{"compound": "tetragonal ordered SnS₀.₅Se₀.₅", "space_group": "P4/mmm, No. 123", "system": "+1.6% uniaxial strain along [100], other dimensions held", "method": "WC", "lowest optical phonon at the zone centre (negative if imaginary) [cm⁻¹]": -66.50}
{"compound": "CsCl-type MgSc", "system": "+2% uniaxial strain along [110]", "method": "DFT (LDA)", "lowest optical phonon at the zone centre (negative if imaginary) [cm⁻¹]": 271.6}